Si (elemental silicon), In_Si-Au_Si, charge -1, spin 1/2, about Cs symmetry, nucleus: Si with 3 Si at 2.33 to 2.36 Å and 1 In at 2.54 Å, 4.57 Å from the atom with the most spin, mean of 2 alike; HSE06 (remark: the isotropic part lacks core polarization); smallest-magnitude principal value of the ²⁹Si hyperfine tensor -7.46 MHz; intermediate-magnitude principal value of the ²⁹Si hyperfine tensor -7.49 MHz; ²⁹Si principal hyperfine coupling constant of largest magnitude -18.8 MHz